Crystal & Symmetry & System & Method & Net spin moment of the cell [μB] & Largest spin moment on one atom [μB] \\
\hline
orthorhombic BeSiN2 & #33 & palladium atom occupying a beryllium lattice site (Pd(Be)), 1 out of 8 & r2SCAN-L & 2 & 1.047 \\